Calculated properties

At the PET-OMAD-S (machine-learned potential) level, ZrSiC2 (No. 156) (P3m1 configuration, 38% heteroatomic pairs) shows an arithmetic mean of the Voigt and Reuss shear moduli of 52.56 GPa, a Hill-averaged Young's modulus of 142.2 GPa, a max. Γ phonon freq. (computed cell) of 811.8 cm-1 and an energy relative to the P63mc ordering of -17.47 meV atom⁻¹.
At the SevenNet-l3i5 (machine-learned potential) level, Ti (Fm-3m) shows an arithmetic mean of the Voigt and Reuss shear moduli of 8.14 GPa, a Hill-averaged Young's modulus of 23.85 GPa, a second-order elastic constant C11 of 114.4 GPa, a second-order elastic constant C12 of 108.9 GPa and a second-order elastic constant C44 of 16.14 GPa. Experiment gives Ti (P63/mmc) a shear modulus of 44.8 GPa (polycrystal, 298 K) and a Young's modulus of 103 GPa (in compression).
At the SevenNet-l3i5 (machine-learned potential) level, Y2ScAlO6 (No. 148) shows an arithmetic mean of the Voigt and Reuss shear moduli of 68.31 GPa, a Hill-averaged Young's modulus of 176.4 GPa, a second-order elastic constant C11 of 301.9 GPa, a second-order elastic constant C12 of 131.5 GPa, a second-order elastic constant C13 of 52.75 GPa and a second-order elastic constant C33 of 224.9 GPa.
At the PET-OMAD-S+D3(BJ) (machine-learned potential) level, W4S3Se4Te (No. 8) shows an arithmetic mean of the Voigt and Reuss shear moduli of 48.62 GPa, a Hill-averaged Young's modulus of 119.7 GPa and a Poisson's ratio from the Hill-averaged bulk and shear moduli of 0.231.
According to DFT (LDA), 3C-SiC (No. 216) has an arithmetic mean of the Voigt and Reuss shear moduli of 192.2 GPa, a Hill-averaged Young's modulus of 449.9 GPa, an energy relative to wurtzite of -2.24 meV atom⁻¹, a Poisson's ratio from the Hill-averaged bulk and shear moduli of 0.171 and a theoretical Vickers hardness (Hv, empirical model) of 29.02 GPa. In the lab, it shows a shear modulus of 168.3 GPa (β, cubic), a Young's modulus of 410 GPa (3C, polycrystal), a Poisson's ratio of 0.14 (3C (β)) and a microindentation hardness of 25.5 GPa (β).
At the PET-OMAD-S (machine-learned potential) level, In2CTe (No. 166) shows an arithmetic mean of the Voigt and Reuss shear moduli of 29.40 GPa, a Hill-averaged Young's modulus of 78.59 GPa, a second-order elastic constant C11 of 130.6 GPa, a second-order elastic constant C12 of 60.94 GPa, a second-order elastic constant C13 of 54.39 GPa and a second-order elastic constant C33 of 122.3 GPa.
At the PET-OMat-S (machine-learned potential) level, FePd3PtNi3 (P-4m2) shows an arithmetic mean of the Voigt and Reuss shear moduli of 66.55 GPa, a Hill-averaged Young's modulus of 177.6 GPa, a second-order elastic constant C11 of 232.4 GPa, a second-order elastic constant C12 of 159.8 GPa, a second-order elastic constant C13 of 147.0 GPa and a second-order elastic constant C33 of 234.2 GPa.
According to GFN1-xTB (tight binding), SnSi3 (No. 63) has an arithmetic mean of the Voigt and Reuss shear moduli of 30.82 GPa, a Hill-averaged Young's modulus of 81.93 GPa, a Poisson's ratio from the Hill-averaged bulk and shear moduli of 0.329, a theoretical Vickers hardness (Hv, empirical model) of 4.654 GPa, a polycrystalline P-wave velocity of 5.898 km/s and an aggregate shear-wave velocity VS of 2.977 km/s.
According to Tersoff (force field), 2H-SiGe has an arithmetic mean of the Voigt and Reuss shear moduli of 56.95 GPa, a Hill-averaged Young's modulus of 140.1 GPa, an E − E(Pmm2) of 1.24 meV atom⁻¹, a Poisson's ratio from the Hill-averaged bulk and shear moduli of 0.230, a theoretical Vickers hardness (Hv, empirical model) of 8.599 GPa and a polycrystalline P-wave velocity of 6.425 km/s.
At the PET-OMat-S (machine-learned potential) level, RuNi2Ge6 (P-3m1) shows an arithmetic mean of the Voigt and Reuss shear moduli of 26.48 GPa, a Hill-averaged Young's modulus of 73.65 GPa, a second-order elastic constant C11 of 143.1 GPa, a second-order elastic constant C12 of 102.0 GPa, a second-order elastic constant C13 of 89.22 GPa and a second-order elastic constant C33 of 164.5 GPa.
At the EAM (force field) level, WMoAl10 (No. 149) shows an arithmetic mean of the Voigt and Reuss shear moduli of 20.64 GPa, a Hill-averaged Young's modulus of 56.32 GPa, a second-order elastic constant C11 of 106.8 GPa, a second-order elastic constant C12 of 60.80 GPa, a second-order elastic constant C13 of 45.21 GPa and a second-order elastic constant C33 of 106.8 GPa.
At the MACE-MPA-0 (machine-learned potential) level, 2H delafossite CuInO2 shows an arithmetic mean of the Voigt and Reuss shear moduli of 32.05 GPa, a Hill-averaged Young's modulus of 87.57 GPa, a second-order elastic constant C11 of 146.4 GPa, a second-order elastic constant C12 of 64.35 GPa, a second-order elastic constant C13 of 83.58 GPa and a second-order elastic constant C33 of 278.1 GPa.
According to PET-OMat-S (machine-learned potential), Pd2Au3Cd2Si3 (No. 10) has an arithmetic mean of the Voigt and Reuss shear moduli of 19.77 GPa and a Hill-averaged Young's modulus of 55.78 GPa.
According to PET-OMat-S (machine-learned potential), W2ReO9 (No. 123) has an arithmetic mean of the Voigt and Reuss shear moduli of 127.9 GPa, a Hill-averaged Young's modulus of 322.2 GPa, a second-order elastic constant C11 of 601.0 GPa, a second-order elastic constant C12 of 27.58 GPa, a second-order elastic constant C13 of 38.98 GPa and a second-order elastic constant C33 of 597.5 GPa.
At the PET-MAD-S 1.6 (machine-learned potential) level, Ga3AlN2P2 (No. 8) shows an arithmetic mean of the Voigt and Reuss shear moduli of 61.27 GPa, a Hill-averaged Young's modulus of 155.6 GPa, a Poisson's ratio from the Hill-averaged bulk and shear moduli of 0.269, a theoretical Vickers hardness (Hv, empirical model) of 9.252 GPa, a polycrystalline P-wave velocity of 6.677 km/s and an aggregate shear-wave velocity VS of 3.752 km/s.
According to SevenNet-l3i5 (machine-learned potential), Mg4AsBr5 (No. 189) has an arithmetic mean of the Voigt and Reuss shear moduli of 8.81 GPa, a Hill-averaged Young's modulus of 24.17 GPa, a second-order elastic constant C11 of 37.55 GPa, a second-order elastic constant C12 of 33.02 GPa, a second-order elastic constant C13 of 17.14 GPa and a second-order elastic constant C33 of 74.68 GPa.